Simulation summary

derived from perturbation theory for the dielectric response (r2SCAN) run on BiSbTe3 (space group R3m, rhombohedral) finished: maximum principal refractive index n_max = 5.81, average Born effective charge of Sb = 6.66 e
derived from perturbation theory for the dielectric response (r2SCAN) run on InYBa2Se5 (space group Cmc21, orthorhombic) finished: maximum principal refractive index n_max = 2.52, average Born effective charge of In = 2.76 e
derived from perturbation theory for the dielectric response (r2SCAN) run on InNaSe2 (space group Fd-3m, cubic) finished: maximum principal refractive index n_max = 2.58, average Born effective charge of In = 3.38 e
derived from perturbation theory for the dielectric response (r2SCAN) run on Na2In2GeSe6 (space group Cc) finished: maximum principal refractive index n_max = 2.39, average Born effective charge of In = 2.62 e